Ag4Au3 (Immm, No. 71), (010) surface, film thickness 4.1 Å by r2SCAN (remark: doubtful) -> work function 4.68 eV
LaCo2AsN (Cmcm), (100) surface, 3.7 Å film by r2SCAN -> work function 3.20 eV
IrRhGe4 (I41/amd), (010) surface, 8.3 Å film by r2SCAN -> work function 4.73 eV
Zn4La (Cmcm, No. 63), (110) surface, film thickness 21.3 Å by HISS -> work function 3.58 eV
YbAuIn (P-62m), (10-10) surface, 6.7 Å film by r2SCAN -> work function 3.13 eV
InY3Mg2 (P-3m1, No. 164), (10-10) surface, film thickness 9.1 Å by PBEsol -> work function 3.35 eV
Pt4Pd3 (Immm), (010) surface, 7.8 Å film by LDA -> work function 5.68 eV
CaPt6B2 (P6/mmm), (10-11) surface, 3.6 Å film by r2SCAN -> work function 4.89 eV